- amorphous InGaO_x (In/Ga = 1/5), Ga atom (bonded to 4 O; to 5 O without the defect; 2.15 Å from the defect) at an O vacancy holding one H (charge +1; as H on metal; the missing O was bonded to 3 Ga; nearest metals Ga at 1.8 Å, Ga at 2.0 Å, Ga at 2.1 Å, Ga at 3.1 Å and Ga at 3.6 Å): DFT (r2SCAN) (remark: not checked against measurements; a learned potential made the glass; without the cell's charged background, about 0.2 eV higher per unit of positive charge; with the core hole its sign may differ) initial-state gallium 1s core-electron binding energy minus its mean value in the film without defects 0.06 eV, initial-state ΔBE(Ga 1s) vs. the same atom without the defect -0.07 eV